Calculated properties

formula, system, functional, remark, result
ZnO(0001)/HfSi interface, -, r2SCAN with HSE06 band edges, this method failed its lab check, barrier height ΦBn -0.88 eV; barrier height ΦBp 3.38 eV
AlAs(001)/Na interface, -, r2SCAN with HSE06 band edges, this method failed a lab check: a barrier's change between two contacts on one III–V crystal; this method failed a lab check: a barrier's change between two nitrides or other such compounds on Si or Ge, barrier height ΦBn 0.60 eV; barrier height ΦBp 1.39 eV
Pt(110)/1L-ZrNCl junction, -, r2SCAN+rVV10 with HSE06 band edges, "this method failed a lab check: a barrier's change between two contacts, against spectra", barrier height ΦBn 0.20 eV; barrier height ΦBp 2.681 eV
Na(110) in contact with rhombohedral perovskite-type LaAlO₃(112̄0), -, r2SCAN+rVV10 with HSE06 band edges, -, barrier height ΦBn 0.67 eV
In substituting for Ge at the NiGe(010)/Ge(001) interface, 1.55×10¹⁴ per cm², hybrid DFT (HSE06), an idealized interface; the same calculation in r2SCAN failed its lab check, n-type SBH 0.69 eV; hole barrier height 0.06 eV
Fddd Sc₂S₃(001) covered by Pnma TiSi(110), -, r2SCAN+rVV10 with HSE06 band edges, this method failed a lab check: a barrier's change between two metals on one substrate, barrier height ΦBn 0.39 eV; barrier height ΦBp 1.54 eV
Ti(101̄1)/1L-antimonene junction, -, r2SCAN+rVV10 with HSE06 band edges, "the sheet didn't stay whole; this method failed a lab check: a barrier's change between two contacts, against spectra", barrier height ΦBn 1.044 eV; barrier height ΦBp 0.425 eV
ZrNi3 on AlN(10-10), -, r2SCAN with HSE06 band edges, this method failed its lab check, barrier height ΦBn 2.89 eV; barrier height ΦBp 2.72 eV
P4/mmm TiAlN2(001) [rock salt (100)] on P4/nmm SrTiN2(001), -, r2SCAN+rVV10 with HSE06 band edges, this method failed a lab check: a barrier's change between two metals on one substrate, barrier height ΦBn 0.13 eV; barrier height ΦBp 1.78 eV
P6₃/mmc MoTe₂(0001) covered by Cmcm TaB(001), -, r2SCAN+rVV10 with HSE06 band edges, this method failed a lab check: a barrier's change between two metals on one substrate, barrier height ΦBn 0.25 eV; barrier height ΦBp 0.96 eV
P3̄m1 SrZn₂P₂(0001) covered by Fm3̄m Cu(110), -, r2SCAN+rVV10 with HSE06 band edges, this method failed a lab check: a barrier's change between two metals on one substrate, barrier height ΦBn 0.65 eV; barrier height ΦBp 0.80 eV
1T-TaS₂/1L-SnS₂ junction, -, r2SCAN+rVV10 with HSE06 band edges, "this method failed a lab check: a barrier's change between two contacts, against spectra", barrier height ΦBn 0.343 eV; barrier height ΦBp 2.121 eV